Q: What does HSE12 give for RbCuSe in P63/mmc?
A: The theoretical Eg (direct) is 1.655 eV.

Q: What does WC give for Pb₃Cd₂S₂Te₃ in R3m, #160 (remark: doubtful: the gap is so narrow that the bands may be crossed or inverted)?
A: The theoretical Eg (direct) is 0.111 eV.

Task: estimate the HSE06 result for ordered BaS₀.₂Se₀.₈ in Immm, #71.
Answer: theoretical Eg (direct) 2.938 eV

Task: estimate the GW (G0W0 from HSE06) result for ordered In₀.₇₅Al₀.₂₅P₀.₅Sb₀.₅ in Pmm2, #25.
Answer: theoretical Eg (direct) 0.881 eV

Q: What does PBEsol give for AlB₂P₂Sb in P3m1, #156?
A: The theoretical Eg (direct) is 0.565 eV.

Task: estimate the QSGW result for intermetallic TaRhSn in F-43m, #216.
Answer: theoretical Eg (direct) 2.103 eV

Q: What does r2SCAN give for CaWO4 in I41/a (+2.25% shear strain between [110] and [001])?
A: The theoretical Eg (direct) is 4.600 eV.

Task: estimate the LDA result for Al₂BP₃ in I-4m2, #119.
Answer: theoretical Eg (direct) 0.849 eV